Simulation summary

* Sc4PdIn3, (110) film, about 9 Å thick (on the ordered crystal's own axes): HSE12s N(E) within ~0.2 eV of E_F 0.550 states/eV per atom
* (010) Ag3AuS2 surface (Ibam), 12.7 Å film: MS1 (remark: doubtful: it includes the strain energy of another functional's geometry) surface energy per unit area 0.13 J m⁻²
* MgSeO4 (magnesium selenate) (I-4), niobium dopant on a selenium site (Nb_Se), 1 in 8: BLYP (remark: doubtful: it includes the strain energy of another functional's geometry) substitution energy E_sub -7.55 eV
* CsCdAs, (100) film, about 9 Å thick (on the ordered crystal's own axes), with P for the outermost As: r2SCAN computed minimum direct energy gap 0.923 eV
* Ca3PdAg2 (P4/mmm), Pt substituting for Pd, 1 in 4: N12 N(E) within ~0.4 eV of E_F 0.564 states/eV per atom
* Ca2Pt3Cu (R-3m), neutral Cu vacancy, 24-atom cell, from the pure elements: r²SCAN+rVV10 (remark: doubtful: it includes the strain energy of another functional's geometry) ΔE_f 1.36 eV
* FePt2Zn (P4/mmm), (110) surface, 3.9 Å film: WC N(E) within ~0.2 eV of E_F 0.785 states/eV per atom, maximum local spin moment 2.959 Bohr magnetons
* (110) CaPt3Sc2 surface (P4/mmm), 9.2 Å film: HSE06 electron work function 3.37 eV